First-principles data

Compound & Symmetry & Functional & Result & lab value \\
\hline
CaV$_3$O$_8$ & C2/m & HSE06, on the structure from r2SCAN+U, of the electrons alone, at long wavelengths & birefringence 0.206; index of refraction (n) 2.062 & - \\
Ac$_4$As$_3$Se & Cmmm & r2SCAN & crystal density 7.65 g/cm3; decomposition energy (negative if stable) -8 meV/atom; atomization energy per atom 5.08 eV atom⁻¹; density of states at the Fermi level 0.24 per eV per atom & - \\
iron monoaluminide & P4/mmm & r2SCAN & shear elastic modulus 57 GPa; elastic modulus (E) 146 GPa & FeAl (ordered bcc, Pm-3m): Young's modulus 263 GPa \\
KLi2As & Pmmn & r2SCAN+rVV10 & cell volume per atom 22.9 A^3/atom & - \\